{"formula": "C on Si's site with added F near the interface of nitrided SiO2 on the polar faces of 4H-SiC", "case": "3.2 Å into the 4H-SiC from interface 1, the Si face, (0001), of 4H-SiC against nitrided SiO2", "xc": "HSE06", "remark": "one site in one model; this method missed its lab check", "transition level above valence band of 4H-SiC (0/-1) [eV]": 2.45}